r2SCAN run on Ti2MoGe (P4/mmm) finished: CIELAB lightness = 80, CIELAB a* (+ red, − green) = 0.00, b* coordinate in CIELAB colour space = 3, C* value in CIELAB color space = 3